First-principles data

1. Hf2CN (R-3m), (10-10)-oriented surface, 3.7 Å thin film: LDA surface formation energy 3.5 J/m²
2. Mg3SSeTe (Imm2), (1 0 0)-oriented surface, 6.4 Å thin film: r2SCAN (remark: doubtful: it includes the strain energy of another functional's geometry) surface formation energy 0.5 J/m²
3. ordered Ga0.5Al0.5P (R3m), (11-20)-oriented surface, 3.9 Å thin film: PBE surface formation energy 0.6 J/m²
4. Sn2CuAg3 (Immm), (0 1 0)-oriented surface, 8.4 Å thin film: r2SCAN (remark: doubtful: it includes the strain energy of another functional's geometry) surface formation energy 0.8 J/m²
5. Si2CGe (R3m), (11-20)-oriented surface, 6.7 Å thin film: PBEsol surface formation energy 0.7 J/m²
6. VTa2Si6 (C222), (0 0 1)-oriented surface, 13.0 Å thin film: PBE surface formation energy 2.3 J/m²
7. ZnCd2S2Se (P3m1), (11-20)-oriented surface, 6.2 Å thin film: MACE-MPA-0 (machine-learned potential) surface formation energy 0.3 J/m²
8. PdSe2 (Pa-3), (001) surface, 6.2 Å film: PBE surface formation energy 0.2 J/m²
9. Mg2PCl (P-6m2), (11-20) surface, 4.5 Å film: LDA (remark: doubtful: it includes the strain energy of another functional's geometry) surface formation energy 0.4 J/m²
10. ordered Hf0.5Ti0.5O2 (C2/m), (1 0 0)-oriented surface, 15.0 Å thin film: PW91 (remark: doubtful: it includes the strain energy of another functional's geometry) surface formation energy 1.1 J/m²
11. Cd2PCl (R3m), (11-20)-oriented surface, 10.8 Å thin film: SevenNet-l3i5 (machine-learned potential) surface formation energy 0.2 J/m²
12. C40 NbSi2 (P6422), (0001) surface, 6.6 Å film: PET-OMAD-S (machine-learned potential) surface formation energy 2.1 J/m²
13. Ga3Ti (Pm-3m), (1 1 1)-oriented surface, 11.4 Å thin film: LDA (remark: doubtful: it includes the strain energy of another functional's geometry) surface formation energy 0.7 J/m²
14. SnMnCa (P4/nmm), (1 0 0)-oriented surface, 4.4 Å thin film: CHGNet 0.3.0 (machine-learned potential) (remark: not the ground state) surface formation energy 0.6 J/m²
15. Ni2Y2SiTe (R3m), (11-20)-oriented surface, 4.3 Å thin film: LDA surface formation energy 1.4 J/m²
16. ordered HgS0.5Se0.5 (P63mc), (10-10)-oriented surface, 3.8 Å thin film: PET-MAD-S 1.6 (machine-learned potential) surface formation energy 0.2 J/m²
17. hexagonal perovskite MgCsCl3, (11-20)-oriented surface, 7.4 Å thin film: PBEsol (remark: doubtful: it includes the strain energy of another functional's geometry) surface formation energy 0.2 J/m²
18. anti-CdCl2-type Cs2O, (11-20)-oriented surface, 8.2 Å thin film: PET-MAD-S 1.6+D3(BJ) (machine-learned potential) surface formation energy 0.3 J/m²
19. In2O3 (C2/m), (1 0 0)-oriented surface, 12.9 Å thin film: LDA (remark: doubtful: it includes the strain energy of another functional's geometry) surface formation energy 0.8 J/m²
20. BeSnAs2 (R3m), (11-20) surface, 3.9 Å film: PBE (remark: doubtful: it includes the strain energy of another functional's geometry) surface formation energy 0.5 J/m²
21. InLi (Pm-3m), (1 1 0)-oriented surface, 18.9 Å thin film: PBEsol surface formation energy 0.5 J/m²
22. Ge2SiC3 (Cm), (0 1 0)-oriented surface, 9.6 Å thin film: MACE-MPA-0 (machine-learned potential) surface formation energy 0.9 J/m²
23. BeCdSeTe (P3m1), (11-20)-oriented surface, 6.2 Å thin film: PBE surface formation energy 0.2 J/m²
24. NbTiSi4 (F222), (1 1 0)-oriented surface, 4.1 Å thin film: SevenNet-l3i5 (machine-learned potential) surface formation energy 1.6 J/m²
25. TiSiO4 (Cmmm), (0 1 0)-oriented surface, 15.7 Å thin film: rigid-ion Morse (force field) surface formation energy 1.7 J/m²
26. NiPdSi2 (Pmn21), (1 0 0)-oriented surface, 6.8 Å thin film: PBE surface formation energy 1.5 J/m²
27. PdAuAl4 (R-3m), (11-20) surface, 4.2 Å film: PET-OMAD-S (machine-learned potential) surface formation energy 1.3 J/m²
28. B4N2PAs (P3m1), (11-20)-oriented surface, 4.4 Å thin film: SevenNet-0 (machine-learned potential) surface formation energy -0.1 J/m²
29. TiK2F6 (P-3m1), (10-10)-oriented surface, 14.8 Å thin film: PBEsol surface formation energy 0.2 J/m²
30. ordered Mg0.5Zn0.5O (R-3m), (11-20)-oriented surface, 6.0 Å thin film: PW91 surface formation energy 1.9 J/m²
31. α-quartz SiO2 (P3221), (0001)-oriented surface, 11.0 Å thin film: r2SCAN (remark: doubtful: it includes the strain energy of another functional's geometry) surface formation energy 2.5 J/m² [experiment: SiO2 (quartz, P3121): mean surface energy 0.78 J/m² (powder)]
32. hexagonal close-packed Pb, (0001)-oriented surface, 11.7 Å thin film: PBEsol surface formation energy 0.3 J/m² [experiment: Pb (fcc, Fm-3m): mean surface energy 0.56 J/m²]